| crystal | system | method | remark | result |
|---|---|---|---|---|
| monoclinic Ga2O3 | Mg_Ga-C_O complex, charge +2, spin 1/2, on the O site with 3 Ga at a mean 1.91 Å and the Ga site with 6 O at a mean 2.00 Å, about C1 symmetry, nucleus: O with 1 C at 1.40 Å and 2 Ga at 1.95 to 2.05 Å, 1.4 Å from the atom with the most spin | HSE | - | p-projected spin magnetization within the atom's PAW sphere 0.065 electrons |
| α-cristobalite SiO2(101) with a surface NH2 density of 4.9 nm⁻² | etch step (*O)SiF3 + HF(g) + H2O(g) → *OH + H2O(g) + SiF4(g) (HF breaking the last Si-O back bond, with H2O as the proton's relay; once the site has reacted with 2 HF), A_cell = 1.63 nm² | rev-vdW-DF2//r2SCAN+rVV10 | r2SCAN+rVV10 missed its lab check on barriers; a higher saddle may lie on the way; a lower path may exist; a proton is already shared or passed in the adsorbed state; the saddle covers only a later part of the step; the surface is metastable, as it has a lower form | intrinsic activation barrier (referenced to the adsorbed reactants) 0.88 eV |
| zinc-blende Si0.5Ge0.5 | O_i-Sb_Si complex, an ordered alloy, charge -1, Cs symmetry, local vibrational mode: the 7th highest of 8, in a phonon gap | r²SCAN | - | KE(defect O)/KE(mode) 0.28; mode KE fraction on one Si at 1.75 Å from defect O (higher of 2 values) 0.22; lesser of the fractional contributions to the mode kinetic energy from the 2 Si neighbours 1.75 Å away from the O of the defect 0.22; fractional contribution to the mode kinetic energy from a Ge atom in the neighbourhood of the defect 0.11; angle between ⟨100⟩ and the displacement of the defect O atom 15 ° |
| N* on Mo(110) precovered with 1.7 PhEt/nm² | 1.75 nm² cell, PhEt: ethylbenzene | r2SCAN+rVV10//rev-vdW-DF2 | the same calculation in rev-vdW-DF2 missed its lab check on clean surfaces; the search may have missed a lower arrangement of the layer | E_f (vs. NH3(g), H2(g)) -1.06 eV |